WC run on Ta₂WO₈ [Cm, no. 8] finished: density of states within about 0.4 eV of the Fermi level = 0.066 states/eV per atom
LDA+U run on vanadium(III) chloride (VCl₃), two-dimensional structure finished: magnetic moment = 0.50 μB/atom